Ru(EtCp)2 adsorbed on bare β-Mo2N(001), associative (non-dissociative) adsorption at 0.69 nm⁻² by r²SCAN+rVV10 (remark: partly dissociated, with a bond stretched by over 18%; the surface is metastable, as it has a lower form) => shortest bond from adsorbate Ru to surface Mo 2.69 Å, shortest bond from adsorbate C to surface Mo 2.23 Å, shortest bond from adsorbate Ru to surface N 2.11 Å, shortest bond from adsorbate H to surface Mo 2.06 Å, largest Δd(Ru-C) on adsorption 1.909 Å, largest change in d(C–C) from the free to the adsorbed molecule 0.068 Å